formula	space group	method	result
FeSrF5	P2_1/c	HSE06	largest absolute integrated magnetization in any Fe atomic sphere 4.09 μB; largest absolute integrated magnetization in any F atomic sphere 0.12 μB
Ir3PaK2O12	C2	HSE06	largest absolute integrated magnetization in any Ir atomic sphere 1.03 μB; largest absolute integrated magnetization in any O atomic sphere 0.26 μB
V2NiO6	Amm2	HSE06	largest absolute integrated magnetization in any Ni atomic sphere 1.69 μB
AlNiZnO4	C2/c	HSE06	largest absolute integrated magnetization in any Ni atomic sphere 0.89 μB; largest absolute integrated magnetization in any O atomic sphere 0.10 μB
CoBF5	C2/c	HSE06	largest absolute integrated magnetization in any Co atomic sphere 2.60 μB
Cs2WOF5	I4mm	HSE06	largest absolute integrated magnetization in any W atomic sphere 0.36 μB
FeCu2F6	P2_1/c	HSE06	largest absolute integrated magnetization in any Fe atomic sphere 3.48 μB; largest absolute integrated magnetization in any Cu atomic sphere 0.81 μB; largest absolute integrated magnetization in any F atomic sphere 0.10 μB
Cu2O3H3Cl	Pnma	HSE06	largest absolute integrated magnetization in any Cu atomic sphere 0.78 μB